First-principles data

PBE0-D3(BJ)//ωB97X-D3(BJ) run on reactant complex of the gas-phase reaction MoH2Cp2 + Si(NH2)(OSiH3)3 → MoH2(NH2)Cp + Si(OSiH3)3(cyclo[CHCHCHCHCH]), singlet; second reactant: a molecular model of an amino group on oxide; surface modeled: silicon oxynitride (remark: not checked against measurements) finished: ΔH_298 with respect to the isolated reactants = -38.1 kJ/mol